formula, case, functional, rise of the GeH2 (at 13.99 fs) [Å], rise of the GeH2 (at 31.59 fs) [Å], rise of the GeH2 (at 51.39 fs) [Å], rise of the GeH2 (at 82.85 fs) [Å], rise of the GeH2 (at 142.75 fs) [Å]
"(100) face of Si0.5Ge0.5, 2×1 reconstructed and covered with one hydrogen per dimer atom, after gaining 0.8 HCl units per square nanometer", "recoil ejection of GeH2 from the surface, kick along the outward normal to the group GeH2 as a whole, which has 1 Ge-Si and 1 Ge-Ge bonds to the surface and whose Ge lies 1.76 Å below the highest atom, 1.22 nm² cell at 0 K, one trajectory after a recoil of 5.417 eV", r2SCAN molecular dynamics, 0.51, 1.06, 1.53, 2, 2.51